DFT results

formula	symmetry	system	functional	result
Sr4V4O11	Pm	-	r²SCAN+U and HSE06	maximum thickness-shear-mode (TSM) coupling coefficient k² 1.9 %; largest effective e31 of a substrate-clamped film 0.77 C/m2; maximum harvesting FOM (e31,f)²/(ε_0ε_r) 2.2 GPa
Sr7H12Br2	P-6, No. 174	-	DFT-r2SCAN	E_above_hull 0.0 meV/atom; atomization energy per atom 3.00 eV atom⁻¹; crystal density 3.73 g/cm³
C7H6N2S	P21/m, No. 11	-	r²SCAN+rVV10	maximum phonon frequency 3337 cm-1; maximum longitudinal phonon frequency at the Gamma point 3337 cm-1; mean phonon frequency 1116 cm-1; ΘD from the first moment of the phonon DOS 2140 K; widest gap in the phonon density of states 1517 cm-1; phonon zero-point energy EZP 207.5 meV/atom
Ag2CdSiS4	Pmn21	-	DFT-r2SCAN	thermal expansion contribution to the band gap temperature coefficient at 300 K -0.11 meV/K; implicit (lattice dilation) part of the zero-point bandgap correction -17 meV; thermal expansion contribution to the band gap renormalization at 300 K (including zero-point expansion) -38 meV
PtSnS4	C2/m	holes	HSE06 with spin–orbit coupling	Seebeck coefficient (1e+18 cm⁻³ doping, 900 K) 676 uV/K; Seebeck coefficient (1e+19 cm⁻³ doping, 900 K) 478 uV/K; Seebeck coefficient (1e+20 cm⁻³ doping, 900 K) 284 uV/K; Seebeck coefficient (1e+21 cm⁻³ doping, 900 K) 116 uV/K
CsSm2CuSe4	Cmcm	-	r²SCAN and r²SCAN+rVV10	wavenumber of the highest-lying longitudinal polar phonon 214 cm-1
6H-perovskite Ba3MgRu2O9	-	at 300 K	DFT-r2SCAN	50% thermal conductivity accumulation frequency 57 cm-1; 90% thermal conductivity accumulation frequency 178 cm-1
MgB9N	R-3m, No. 166	negative charge carriers (e⁻)	HSE06 with spin–orbit coupling	(PF/τ)_max (300 K, abs(S) ≥ 100 μV/K) 8.5 ×10¹⁰ W/(m K² s); (PF/τ)_max (600 K, abs(S) ≥ 100 μV/K) 31 ×10¹⁰ W/(m K² s)